Simulation summary

Q: What does r2SCAN+rVV10 give for C (space group P63/mmc) (graphitic structure, in shear on (10-10) along [-12-10], other stresses relaxed) (remark: past the first instability in r2SCAN+rVV10)?
A: The gap between the layers (at 35% shear strain) is 3.202 Å and the gap between the layers (at 38.5% shear strain) is 3.192 Å.